| Compound | Case | Method | Remark | Zn 1s binding energy shift without final-state effects, relative to the Zn average in the defect-free film [eV] | Defect-induced initial-state shift in the Zn 1s binding energy of the same atom [eV] |
|---|---|---|---|---|---|
| a-InGaZnO4 (low density, 5.53 g/cc) | Zn atom (bonded to 4 O; 2.36 Å from the defect) at interstitial H (charge +1; as a hydroxyl; nearest metals Zn at 2.4 Å, Zn at 2.4 Å, Zn at 2.4 Å, Ga at 2.4 Å and In at 2.7 Å) | r2SCAN | not checked against measurements; a learned potential made the glass; without the cell's charged background, about 0.2 eV higher per unit of positive charge; with the core hole its sign may differ | 0.38 | 0.40 |